First-principles data

Crystal  Space group  Theory  Incompressibility [GPa]
Ti2Hf3WC3 (titanium hafnium tungsten carbide)  #156  DFT (PBEsol)  161
Ti3Fe  Immm  DFT (PBEsol)  148
Ca-Pd-Zn-Ga compound CaPdZnGa  #160  DFT (PBEsol)  61
InB3P2As2  Amm2  DFT (PBEsol)  106